Calculated properties

formula & space group & case & method & remark & result \\
\hline
zinc-blende GaP & F-43m & Ag on Ga's site, charge -2, atom: Ga with 4 P at 2.30 to 2.38 Å, 3.8 Å from the defect & HSE06 ΔSCF on r²SCAN geometries & such values missed their lab check, which had only other elements; one k-point can split like atoms by about 0.3 eV & Ga 2p core-level binding energy shift from the defect-free crystal -0.70 eV \\
In-Ga-O in the amorphous phase (In:Ga at. ratio 1:1) & - & Ga atom (neighbours O at 1.81, 1.86 and 1.91 Å; H at 1.54 Å; nearest metal Ga at 2.95 Å; 1.54 Å from the defect) at an O vacancy with one H 3.2 Å away (charge -1; as H on metal; the missing O was bonded to 1 In and 2 Ga; the metals nearest to the vacant site are In at 1.7 Å, Ga at 1.7 Å, Ga at 2.2 Å, Ga at 2.6 Å and Ga at 3.5 Å) & r²SCAN ΔSCF & not checked against measurements; a learned potential made the glass; metals trap two of the electrons, and in HSE06 such forms are almost never as stable as charge +1; includes a lasting rearrangement of the glass; without the cell's charged background, about 0.2 eV higher per unit of positive charge & ΔBE(Ga 2p) relative to the Ga mean in the defect-free film -0.40 eV \\
SiO$_2$/GaN structure with polar interfaces & - & Ga atom (bonded to 3 O at 1.77 to 1.95 Å and 1 N at 1.95 Å; 2.4 Å from the defect's centre; 1.2 Å into the amorphous SiO2 from the interface at the N face (000-1) of GaN) at interstitial H (charge +1; 3.4 Å into the amorphous SiO2 from the interface at the N face (000-1) of GaN) in a stack & r²SCAN ΔSCF on HSE06 geometries & atoms' shifts narrowly missed their lab check; one small model of the interface; includes this model's interface dipole & Ga 2p core-level shift (CLS) from the mean binding energy inside the GaN in the absence of the defect 1.18 eV \\
a-HfO$_2$-coated a-InGa$_3$Zn$_2$O$_8$ & - & Ga atom (bonded to 4 O at 1.84 to 1.87 Å; 2.4 Å from the defect's centre; 2.3 Å into the amorphous InGa3Zn2O8 from the interface) at an O vacancy with added H (charge +3; 4.2 Å into the amorphous InGa3Zn2O8 from the interface) in a stack & r²SCAN ΔSCF on HSE06 geometries & atoms' shifts narrowly missed their lab check; one small model of the interface; includes a wider rearrangement of the stack; atoms move off their sites; the passivant doesn't stay bonded at the defect & ΔE$_B$(Ga 2p) relative to the same atom in the defect-free system 1.01 eV \\